Computed values

Crystal & Space group & Case & Theory & Remark & Result \\
\hline
HfO$_2$ & Pca2$_1$ & scandium incorporated on the hafnium sublattice complexed with the hydrogen interstitial ($\mathrm{Sc_{Hf}}$–$\mathrm{H_{i}}$), defect charge -1, electron spin 1/2, point symmetry ~C1 & PBEsol on HSE06 geometries & this charge is never the stable one; the electron may be partly the host's own & integrated spin density summed over all H sites 0.23 electrons; integrated spin density summed over all Hf sites 0.44 electrons; integrated spin density summed over all O sites 0.33 electrons; integrated spin density summed over all Sc sites 0.01 electrons \\
cubic Y$_2$O$_3$ & Ia$\bar{3}$ & hydrogen interstitial complexed with the hydrogen interstitial ($\mathrm{H_{i}}$–$\mathrm{H_{i}}$), defect charge -1, electron spin 1/2, point symmetry ~C3 & r²SCAN on HSE06 geometries & this charge is never the stable one & integrated spin density summed over all H sites 0.59 electrons; integrated spin density summed over all O sites 0.41 electrons; integrated spin density summed over all Y sites 0.00 electrons \\